{"formula": "CaNiSi2", "case": "(11-20)-cut slab, about 8 Å thick (on the ordered crystal's own axes)", "xc": "HSE03+SOC", "work function [eV]": 4.02}
{"formula": "Au2In3(0001) surface", "sg": "P63/mmc", "case": "19.9 Å film", "xc": "r2SCAN", "⟨dNN⟩ [Å]": 2.798, "film thickness (nucleus to nucleus) [Å]": 17.97, "shortest interatomic contact [Å]": 2.742}